DFT results

HSE06+BSE gives Ca$_{2}$AuO$_{2}$I (R$\bar{3}$m, #166) a binding energy of the lowest direct exciton of 0.745 eV, an energy of the lowest bright exciton of 2.933 eV and a refractive index at 589 nm with excitons of 2.357.